Calculated properties

Within rev-vdW-DF2, surface-bound WBr₂ on silicon-terminated tetragonal WSi₂(112) (remark: this method missed its lab check) is found to have a formation energy with W(s), HBr(g) and H$_2$(g) as reference states of -2.46 eV.